Calculated properties

At the PBEsol + defect scattering theory level, substitutional La in Ir (space group Fm-3m) shows a dρ_0/dc (c → 0) of 4.52 μΩ cm per at.%.

At the r2SCAN-D4//ωB97X-D3(BJ) level, the gas-phase dissociative electron attachment e⁻ + Nb(NtBu)F2 → Nb(NtBu)F⁻ + F (remark: not checked against measurements; a ground state's spin is unsure) shows a 0 K thermochemical limit for the reaction of 5.25 eV.

According to DD-PBE0 on HSE06 geometries, Fe on Si's site in Si2N2O (space group Cmc21) (charge -2, spin 2, about C1 symmetry, nucleus: Fe with 1 O at 1.88 Å and 3 N at 1.98 Å, part of the defect and with the most spin) (remark: transition-metal guests' couplings missed their lab check; the orbital term is left out, and may be large) has a ⁵⁷Fe Fermi contact coupling of -17.1 MHz and an axial component T of the ⁵⁷Fe hyperfine tensor (A∥ = a_iso + 2T) of 5.47 MHz.

At the PBEsol ΔSCF on r2SCAN geometries level, the H-H pair (H_i–H_i) in zircon-type HfSiO4 (charge 0, atom: O with 1 Si at 1.63 Å and 2 Hf at 2.14 to 2.24 Å, 2.2 Å from the defect) (remark: such values missed their lab check) shows an O 1s core-electron binding energy shift (ΔCEBE) relative to the pristine lattice of 0.13 eV.

According to r2SCAN+rVV10, Mg in place of Ga paired with Hf in place of Ga at the 180° domain wall on (10-10) in wurtzite GaN (the zigzag inversion boundary IDB*, charge 0, defect at (0.333, 0.667, 0) and (-0.667, -0.333, 0) of the non-polar parent's cell, one defect per 99 Å² of wall) has a distance from Mg to its nearest bonded neighbor at the lowest-energy domain-wall site of 1.99 Å, a Bader atomic charge of Mg in the minimum-energy configuration at the domain wall of 1.70 e, a distance from Hf to its nearest bonded neighbor at the lowest-energy domain-wall site of 1.97 Å, a Bader atomic charge of Hf in the minimum-energy configuration at the domain wall of 2.33 e, a d_min(Mg) in the preferred domain of 2.00 Å and a Bader charge on Mg in the energetically favoured domain of 1.69 e.

At the r2SCAN-D4//ωB97X-D3(BJ) level, the gas-phase dissociative ionization e⁻ + Ta(NEt)I3 → Ta(NEt)I2 + I⁺ + 2 e⁻ (remark: not checked against measurements; includes a large, rough spin-orbit shift) shows a 0 K thermochemical limit for the reaction of 13.89 eV.

According to ωB97M-V//r2SCAN+rVV10, the reaction Ru(acac)2(CO)2 → Ru(acac)2(CO)* + CO (Ru(acac)2(CO)2 = bis(acetylacetonato)dicarbonylruthenium) on β-Si3N4(0001) with 6.0 OH and 6.0 NH per nm² (1.50 nm² cell) (remark: not checked against measurements; the slab has a lower form) has a final-state energy with products adsorbed, relative to reactants at infinite separation of -0.29 eV, a reaction energy from the separated reactants to the separated products of -0.08 eV and a ΔE_des (gaseous product) of 0.21 eV.

According to ωB97X-D3(BJ), the protolytic cleavage of a ligand from TiCl4 by CH3CH(CH3)OH yielding Ti(CH3CH(CH3)O)Cl3 and HCl in the gas phase has an entropy change from separated reactants to the transition state on the singlet potential energy surface at 298 K and 1 bar of -165.8 J/(mol K) and a ZPE contribution to ΔH‡ relative to the separated reactants on the singlet surface of -10.8 kJ/mol.

At the PBE0-D3(BJ)/SMD//B3LYP-D4 with 12 explicit outer waters level, the complexation equilibrium [Cu(H2O)6]²⁺ + C2H2N3⁻ ⇌ [Cu(C2H2N3)(H2O)4]⁺ + 2 H2O in water (ligand, in any protonation state: 1,2,3-triazole) (remark: the same calculation in ωB97M-V/SMD missed its lab check; the method's mean absolute error on like measurements is 2.2 log units) shows a log10 of the complex formation constant at 25 °C of 9.6.

According to r2SCAN+rVV10, the α-Al2O3(0001)-supported Mo_5 cluster (bare support) (minimum-energy piled-up or vertical arrangement) has a shortest Mo-Mo distance in the cluster of 2.28 Å, a d_min(O_surf) of 2.09 Å, a net atomic charge summed over the cluster, Bader method of 0.40 e, a net spin magnetisation of the cluster by Hirshfeld partitioning of 2.0 Bohr magnetons and a cluster adhesion energy referenced to the unrelaxed gas-phase cluster in its supported shape (positive means bound) of 7.24 eV.

At the HSE06-D3(BJ)//r2SCAN+rVV10 level, the reaction Si-H* + GaMe3 → Si-GaMe2* + CH4 (ligand exchange on a hydrogen-ended surface) on Si(111), with one H on each top Si atom (1.15 nm² cell) (remark: not checked against measurements) shows a reactant adsorption energy (negative if bound) of -0.51 eV, a reaction energy from separated reactants to separated products of -1.07 eV, a ΔE_rxn from separated reactants to products still adsorbed on the surface of -1.21 eV and an energy of desorption of the volatile reaction product of 0.14 eV.

At the DFT (r2SCAN) level, an O atom (bonded to 4 In; 3.59 Å from the defect) at interstitial H (charge -1; as a hydroxyl; nearest metals In at 2.7 Å, In at 2.7 Å, In at 2.7 Å, In at 2.8 Å and In at 2.9 Å) in amorphous In-Ga-O with In:Ga = 3:1 (remark: such values missed their lab check; a learned potential made the glass; it may ionize in a larger cell; metals trap two of the electrons, and in HSE06 such forms are almost never as stable as charge +1) shows a C_Q(¹⁷O) of 4.57 MHz and an electric field gradient asymmetry parameter of 0.28.

At the DFT (r2SCAN) level, oxygen vacancy near the a-HfO2/a-In3GaZn2O8 interface (within non-crystalline In3GaZn2O8, 1.2 Å from interface no. 1) (remark: one site in one model; a metastable level in HSE06; the glass itself may hold the carrier; the same calculation in HSE06 missed its lab check) shows a +1/0 CTL referenced to the VBM of amorphous In3GaZn2O8 of 0.81 eV.

At the r2SCAN ΔSCF level, an O atom (bonded to 3 Ti at 2.19 to 2.21 Å and 2 Zr at 2.32 to 2.39 Å; 3.0 Å from the defect's centre; 1.4 Å outside the electrode's outer plane that the polarization points away from) at C on O's site (1.4 Å outside the electrode's outer plane that the polarization points away from) in a stack of orthorhombic-phase Hf0.5Zr0.5O2 with TiN(111) top and bottom electrodes and 5.6 O atoms added per nm² (remark: atoms' shifts narrowly missed their lab check; one small model of the interface; the oxide has a head-to-head domain wall; the oxide's binding energies are probably too high) shows a Fermi-level-referenced O 1s binding energy (calibrated with one measured line) of 531.29 eV.

At the RPBE//rev-vdW-DF2 level, the reaction cyclo[CCHCHCHCH]* → CHCHCHCCH* on Si-terminated MnP-type RhSi(011) (axes b < a < c) shows a transition-state energy relative to the adsorbed reactant of 1.34 eV.

At the r2SCAN+rVV10 level, Cl2 on am-InGaZnO4 with a surface OH concentration of 6.9×10¹⁴ cm⁻² (molecular adsorbate, areal density 0.86 nm⁻²) (remark: not checked against measurements; one small patch, and a learned potential made the glass; the surface is metastable, as it has a lower form) shows an E_ads (negative for stable adsorption) of -0.64 eV.